Calculations on neutral interstitial lanthanum (La_i) in La4Sb3 (space group No. 220) (supercell of 28 atoms, under lanthanum-rich conditions) with r2SCAN (remark: doubtful: it includes the strain energy of another functional's geometry) yield a ΔEf of 2.56 eV. With PBEsol, we obtain for a (110)-oriented Hf4NbC5 surface (space group No. 139) (thickness t = 9.1 Å) an E_surf of 1.88 J m-2. Calculations on a thin (010)-oriented layer of CdAs (~8 Å thick, outermost As replaced by Sb) with PBEsol yield an ionization potential of 4.42 eV. With PBEsol, we obtain for a (001)-oriented MnP-type nickel germanide surface (thickness t = 11.5 Å) an average nearest-neighbor distance ⟨dNN⟩ of 2.330 Å, an extent of the slab's atomic coordinates along the surface normal of 10.27 Å and a minimum interatomic distance of 2.315 Å.